## L21 MnCo2Ge
GGA-PBE results
minimum optical phonon frequency ω_min at the Γ point (imaginary modes negative): 212.4 cm⁻¹

## ZrPtGe2Si2 (space group C2)
r²SCAN+rVV10 results
density of states N(E) averaged over approximately E_F ± 0.2 eV: 0.480 states/eV per atom

## AlB4N5 (space group R3m)
GFN1-xTB (tight binding) results
elastic constant C33: 652.4 GPa
elastic constant C44: 172.2 GPa
Hill-averaged Poisson ratio: 0.209
hardness (Vickers, empirical estimate): 31.86 GPa
aggregate compressional wave velocity V_P: 13.07 km s⁻¹
polycrystalline transverse sound velocity: 7.927 km s⁻¹

## cubic perovskite AgMgF3
GGA-PBEsol results
ΔE_f: -2.42 eV atom⁻¹